Computed values

formula  system  theory  remark  mean S-Ti ICOHP for added sulfur bonded to 2 Ti [eV]  average S–Ti ICOBI of added S atoms coordinated to 2 Ti
initially bare rutile TiO2(110), after replacing 0.9 O per nm² by S  lateral cell area of 1.15 nm²  r2SCAN+rVV10  from a provisional projection; sensitive to the slab's thickness  -4.31  1.01